* Mo2NbTi2 (R-3m): r2SCAN calculated band gap 0.00 eV
* InYBa2Se5 (Cmc2_1): r²SCAN+rVV10 magnetization M 0.00 μ_B/atom
* Sc5Te8 (C2/m), (20-1) face: r2SCAN work function φ 4.57 eV
* G-phase Al16Ni7Ti6, (331) face, spin polarization neglected: r2SCAN surface energy per unit area 2.01 J/m2
* cubic Zr2C: r2SCAN volumetric mass density 6.16 g/cm3, formation energy with respect to competing phases -3 meV/atom, E_coh per atom 7.07 eV atom⁻¹, DOS at EF 0.29 per eV per atom
* Ti8O (P-3m1): r2SCAN magnetization M 0.00 μ_B/atom
* Bi3AgPd12 (P4/mmm), (113) face: r2SCAN surface energy per unit area 1.16 J/m2
* cubic CaSiO3 perovskite (Pm-3m): r²SCAN, harmonic frequency of the lowest-lying optic mode at the Brillouin-zone centre (r²SCAN, imaginary taken as negative) 234 cm⁻¹, max. phonon frequency at q = 0 (r2SCAN, without NAC) 738 cm⁻¹, ω_min at cell-doubling q-points (r2SCAN, negative if imaginary) -99 cm⁻¹, largest imaginary phonon frequency (r2SCAN, given as negative, 0 if none) -99 cm⁻¹, maximum phonon wavenumber at the r2SCAN level 930 cm⁻¹, ω_tilt of the octahedra in r2SCAN (< 0 if imaginary) -99 cm⁻¹
* La2NiSnO6 (P21/c): r2SCAN formation energy from the elements -2.71 eV atom⁻¹
* AgHoSe2 (P2_12_12_1), neutral vacancy on the silver sublattice, Ag-rich chemical potentials: r²SCAN+rVV10 formation enthalpy 0.54 eV
* Mg7PbSb8F40 (P1): r2SCAN G 23 GPa, tensile modulus 58 GPa
* B2 NiMn (Pm-3m): r2SCAN volumetric mass density 7.57 g/cm3, formation energy with respect to competing phases -66 meV/atom, E_coh per atom 4.23 eV atom⁻¹, DOS at EF 0.51 per eV per atom